Computed values

* isolated slab with 6 metal-atom layers built from bulk antipolar Pbca Hf0.5Zr0.5O2 in the (100) orientation, indexed on a 10.0 × 5.2 × 5.1 Å cell, Hf and Zr in alternate planes, with 1 NH3 taken up on each face per 27 Å² cell: r²SCAN+rVV10 (remark: not checked against measurements) average M–NH3 bond length for surface NH3 coordinated to 1 cation 2.32 Å, average Bader charge on surface NH3 species coordinated to 1 metal atom 0.07 e, avg. bond length of surface O (CN = 2) 2.01 Å, average Bader charge of 2-fold coordinated surface O -1.27 e, avg. bond length of surface O (CN = 4) 2.22 Å, average Bader charge of 4-fold coordinated surface O -1.36 e
* wurtzite AlN (space group P63mc), Ca on Al's site next to O on N's site, charge 0: r²SCAN Al Bader charge (mean of 2 atoms, 2.3 Å from defect centre) 2.41 e, Bader charge on a single Al atom at 2.4 Å from the defect centre 2.41 e, Bader charge of one N atom 2.8 Å from the defect center (lower value of the 2 types at that distance) -2.40 e, mean Bader charge on the 3 N atoms in the higher-valued of 2 groups at 2.8 Å from the defect centre -2.31 e, N Bader charge (mean of 2 atoms, 3.2 Å from defect centre) -2.40 e, Bader charge on a single Al atom at 3.3 Å from the defect centre 2.40 e
* sapphire (Al2O3), defect pair of N substituting for O and Mg substituting for Al (NO–MgAl), charge -1, spin 1/2, about C1 symmetry, nucleus: O with 4 Al at 1.85 to 1.97 Å, 2.66 Å from the atom with the most spin: DD-PBE0 on HSE06 geometries isotropic hyperfine interaction with the oxygen-17 nucleus -12.5 MHz, ¹⁷O anisotropic HFCC A_aniso (A∥ = A_iso + 2A_aniso) -4.46 MHz, e²qQ/h for ¹⁷O 2.31 MHz, site spin magnetisation (Voronoi-cell integration) 0.025 electrons
* ordered Ga0.5Al0.5Sb (space group P-4m2), Si substituting for Al (SiAl), an ordered alloy: DD-RSH-CAM + a hydrogenic model with r²SCAN's band mass (remark: spin-orbit coupling matters here, and is left out; not converged with the cell's size; this method missed its lab check) transition level ε(+/0) measured from the VBM 1.15 eV, transition level ε(+/0) measured down from the CBM 0.01 eV
* wurtzite ZnO (space group P6_3mc), defect pair of H at an interstitial site and Ag substituting for Zn (H_i–Ag_Zn), charge +1, spin 1/2, about Cs symmetry, nucleus: O with 4 Zn at 1.96 to 2.04 Å, 3.09 Å from the atom with the most spin: r²SCAN on HSE06 geometries (remark: sensitive to the k-mesh; in a test radical the isotropic part was over 25% off the all-electron value) isotropic hyperfine interaction with the oxygen-17 nucleus -10.8 MHz, ¹⁷O anisotropic HFCC A_aniso (A∥ = A_iso + 2A_aniso) -2.16 MHz
* MgZnO2 in space group Pmc2₁ with 3.12% W substitution on the Mg sublattice, 6.6×10²⁰ cm⁻³, ordered alloy, periodic array of neutral dopants, at the undoped r2SCAN lattice, site symmetry m, no spin-orbit coupling: r²SCAN (remark: the same calculation in HSE06 missed its lab check; another form is close in energy, and other methods may prefer it) EF − EV 3.408 eV, increase in the optical absorption threshold energy 0.760 eV, optical effective mass of electrons m*_opt 0.481 mₑ, bare free-carrier plasmon energy 1.38 eV
* AB-type thermal TiSi2 ALD with Ti(C6H6)2 (A) and Si3H8 (B) on Si-terminated C49-TiSi2(021) (lattice constants a < c < b), doses: 10 Pa for 2 s then 100 Pa for 10 s, with 5 s purges: a mean-field microkinetic model on rev-vdW-DF2 (worse than guessing on published processes) (remark: this model missed its lab check; growth from the precursor alone may be false; the model has no sink for the precursor's carbon, so any that stays limits growth; no growth of TiSi2, with solid C favoured; that may be false, as this functional puts deposition too far uphill) net Si growth per cycle at 400 °C 0.00 atoms/nm², net Ti growth per cycle at 400 °C 0.00 atoms/nm²
* Si2N2O, recoiling Si atom, sinoite structure, axes c < b < a, bonded to 3 N and 1 O, 200-atom cell at 0 K, kicked about 3° off [010], 31° from pointing at a bonded neighbour, on a line that passes 0.9 Å from the N atom 1.5 Å ahead, one trajectory after a recoil of 51.4 eV: r²SCAN molecular dynamics potential energy relative to the perfect crystal at 3.6 fs 10.11 eV, potential energy relative to the perfect crystal at 4.84 fs 14.16 eV, potential energy relative to the perfect crystal at 7.62 fs 13.50 eV, potential energy relative to the perfect crystal at 10.89 fs 18.31 eV, potential energy relative to the perfect crystal at 16.4 fs 23.45 eV, potential energy relative to the perfect crystal at 24.82 fs 26.67 eV
* amorphous oxide of Ga and Zn in the atomic ratio 1:5, O atom (bonded to 5 Zn; 2.87 Å from the defect) at an O vacancy (charge 0; the missing O was bonded to 4 Zn; nearest metals Zn at 1.5 Å, Zn at 1.7 Å, Zn at 2.4 Å, Zn at 2.9 Å and Zn at 3.0 Å): r²SCAN (remark: such values missed their lab check; a learned potential made the glass; includes a lasting rearrangement of the glass) ¹⁷O C_Q -3.17 MHz, asymmetry parameter of the nuclear quadrupole interaction 0.82
* pyridine adsorbed on bare monoclinic ZrO2(001), coverage 0.93 per nm², intact: rev-vdW-DF2//r²SCAN+rVV10 (remark: the surface is metastable, as it has a lower form; a bond of the surface opens) adsorption energy (negative if bound) -1.77 eV
* amorphous In-Ga-Zn-O (In:Ga:Zn = 1:1:2), In atom (bonded to 6 O; 2.63 Å from the defect) at interstitial H (charge -1; as a hydroxyl; nearest metals Zn at 2.4 Å, In at 2.6 Å, In at 2.7 Å, Ga at 2.9 Å and Zn at 2.9 Å): HSE06 on r²SCAN geometries (remark: such values missed their lab check, which had only other elements; a learned potential made the glass; it may ionize in a larger cell; metals trap two of the electrons, and in HSE06 such forms are almost never as stable as charge +1; includes a lasting rearrangement of the glass; the sign means little, as η is near 1) quadrupole coupling constant C_Q of ¹¹⁵In -266 MHz
* 3C-SiC, native Si interstitial (Si_i), 3C polytype, charge +2, spin 1, about C3v symmetry, nucleus: C with 4 Si at 1.88 to 1.89 Å, 5.67 Å from the atom with the most spin, mean of 9 alike: HSE (remark: the ground state is unsure; the cell is far too small for this state) isotropic ¹³C hyperfine coupling constant 7.69 MHz, dipolar ¹³C hyperfine coupling constant T (A∥ = a_iso + 2T) 0.04 MHz, site spin magnetisation (Voronoi-cell integration) 0.004 electrons, net s-electron spin within the atom's projector augmented-wave sphere 0.002 electrons, l = 1 component of the spin population in the atom's PAW sphere -0.001 electrons
* single Mn atom adsorbed on the Cu(110) surface at a biaxial tensile strain of 1.5%: r²SCAN+rVV10 nearest Cu neighbor distance in the transition-state geometry of the most favorable hop 2.39 Å, vertical distance above the clean surface's outermost atom at the saddle of the minimum-barrier hop 1.23 Å, Bader partial charge at the lowest-barrier hop's transition state 0.61 e, absolute Hirshfeld spin moment of the adatom at the saddle point of the easiest hop 4.66 μ_B
* reaction SiHCl3* → SiHCl2* + Cl* on Si-terminated MnP-type RhSi(011) (axes b < a < c) precovered with 12.6 Si per nm², 1.58 nm² cell: RPBE//rev-vdW-DF2 (remark: the search may have missed a lower arrangement of the layer; the saddle is mainly another motion than the bond's breaking) apparent activation energy relative to the gas-phase reactant 1.00 eV
* gaseous CH2FCN, name: fluoroacetonitrile: binary-encounter-Bethe (BEB) theory on G0W0 levels//ωB97X-D3(BJ) (remark: not checked against measurements) incident electron energy at maximum ionization cross section 94 eV
* surface-bound Al(CH3) on the (100) facet of rhodium, 1.16 nm² cell: optB88-vdW//rev-vdW-DF2 (remark: not checked against measurements; lies above a mixture of thinner and denser layers in rev-vdW-DF2) E_f per adsorbate at 3.4 nm⁻² (average, referenced to Al(s), CH4(g) and H2(g)) -1.97 eV, E_f per adsorbate at 5.2 nm⁻² (average, referenced to Al(s), CH4(g) and H2(g)) -2.00 eV